Computed values

- isolated slab with 6 metal-atom layers built from bulk antipolar Pbca Hf0.5Zr0.5O2 in the (001) orientation, indices in the a, b, c = 10.0, 5.2, 5.1 Å setting, Hf/Zr alternating plane by plane, after adsorption of 5 H2O per side per 53 Å² cell: r²SCAN on r²SCAN+rVV10 geometries (remark: the same calculation in r2SCAN+rVV10 missed its lab check; the bare film is only metastable) energy change from the bare film (per H2O taken up, negative if favorable) -1.492 eV
- freestanding (110)-oriented tetragonal HfO2 (P42/nmc) thin film with a thickness of 6 cation layers, orientation given for a 3.6 × 3.6 × 5.2 Å bulk cell, each surface with 1 NH in place of 1 O per 26 Å²: PBEsol on r²SCAN+rVV10 geometries (remark: not checked against measurements; the film left that phase as it relaxed, and what it became depends on the search; the bare film was held to its symmetry) energy change from the bare film (per O replaced by NH, taking up NH3 and giving off H2O, negative if favorable) -0.172 eV
- slab model of the orthorhombic Pca21 ZrO2 (010) surface (free-standing, 4 cation layers), c as the polar axis, uptake of 2 H2O per surface in a 27 Å² cell: HSE06 on r²SCAN+rVV10 geometries (remark: the same calculation in r2SCAN+rVV10 missed its lab check; the bare film is only metastable; it may have no barrier to the lower form; only metastable) energy change from the bare film (per H2O taken up, negative if favorable) -1.493 eV
- free-standing wurtzite (P6_3mc) AlN(0001) slab with 6 cation layers, 2×2 lateral cell of 33 Å², positive face decorated with OH⁻ and negative face with H⁺, 1 per face per cell: r²SCAN on r²SCAN+rVV10 geometries (remark: not checked against measurements; unsure, as the film's gap is nearly or fully closed in r2SCAN+rVV10; includes the effect of the field from its faces' net charge; the bare film is only metastable; it may have no barrier to the lower form; only metastable) energy change from the bare film (per pair of charges put on the faces, taking up H2O, negative if favorable) -6.296 eV